CoCu intermetallic (P$\bar{6}$m2, No. 187) by DFT-PBEsol => ΔH$_f$ 0.16 eV/atom
ordered Ir$_2$Ge$_{0.5}$Si$_{0.5}$ (R$\bar{3}$m, No. 166) by DFT-PBE => ΔH$_f$ -0.15 eV/atom
HfSiGe$_2$ (P3m1, No. 156) by DFT-PBE => ΔH$_f$ 0.35 eV/atom
tantalum niobium phosphide TaNb$_5$P$_6$ (Pmm2, No. 25) by DFT-PBE (remark: doubtful: it includes the strain energy of another functional's geometry) => ΔH$_f$ -0.99 eV/atom
titanium vanadium oxide TiVO$_4$ (Pc, No. 7) by DFT (LDA) (remark: doubtful: it includes the strain energy of another functional's geometry) => ΔH$_f$ -3.05 eV/atom
Si$_3$As$_4$ (P31c, No. 159) by r2SCAN+D3(BJ) (remark: doubtful: it includes the strain energy of another functional's geometry) => ΔH$_f$ 0.10 eV/atom
ordered GaP$_{0.5}$Sb$_{0.5}$ (P3m1, No. 156) by RPBE => ΔH$_f$ -0.22 eV/atom
ScAlO$_3$ perovskite (Pnma, No. 62) by DFT-PBE (remark: doubtful: it includes the strain energy of another functional's geometry) => ΔH$_f$ -3.22 eV/atom
SnSiO4 (Cmmm) by vdW-DF => ΔH$_f$ -2.09 eV/atom
MnGa4 (Im-3m) by DFT-r2SCAN (remark: doubtful: it includes the strain energy of another functional's geometry) => ΔH$_f$ -0.15 eV/atom
Sr2HfZrO6 (P4/mmm) by DFT-PBEsol => ΔH$_f$ -3.36 eV/atom
calcium cadmium bismuth fluoride CaCdBiF (P4/nmm, No. 129) by DFT-PBEsol => ΔH$_f$ -1.61 eV/atom
In2Ga2SSe3 (P3m1) by PET-OMat-S+D3(BJ) (machine-learned potential) => ΔH$_f$ -0.52 eV/atom
Cu$_2$AuAg intermetallic (Pmm2, No. 25) by DFT-PBE (remark: doubtful: it includes the strain energy of another functional's geometry) => ΔH$_f$ 0.08 eV/atom
alpha-cristobalite SiO$_2$ (P4$_1$2$_1$2, No. 92) by DFT-PBEsol => ΔH$_f$ -2.88 eV/atom; vs lab value: formation enthalpy = -909.5 kJ/mol (α-cristobalite, 298 K)
RuFe$_3$Sn$_4$ intermetallic (R3, No. 146) by PET-OMat-S (machine-learned potential) => ΔH$_f$ 0.15 eV/atom